Computed values

According to DFT (PBE), PbZrSeS2 (Pm) (remark: doubtful: it includes the strain energy of another functional's geometry) has an energy of mixing from PbZrS3 and PbZrSe3 in the R3m structure of -5.020 meV/atom.